{"compound": "monoclinic EuCl2·2H2O", "space_group": "C2/c", "method": "r2SCAN+rVV10", "calculated band gap Eg [eV]": 1.31}
{"compound": "Cu2ZnSi0.125Sn0.875S4", "space_group": "Pmn2_1", "system": "random solid solution", "method": "HSE06 hybrid DFT", "calculated band gap Eg [eV]": 1.35}